formula; symmetry; case; method; largest spin moment on one atom [μB]; energy relative to the unstrained cell [meV/atom]; mean in-plane stress, positive in tension [GPa]
CuMn2AsSe4; Cm; +2% biaxial strain in the (001) plane; DFT (PBEsol); 3.913; 3.159; 1.187